compound; system; method; remark; shortest bond length of the O atom, to W [Å]; Bader partial charge of O [e]
interstitial O in a stack of monoclinic HfO2(010) between W(110) electrodes with 5.6 more O per nm²; 3.5 Å inside the electrode from interface 1, 9.4×10¹³ per cm²; r2SCAN; one site in one model; 1.96; -1.32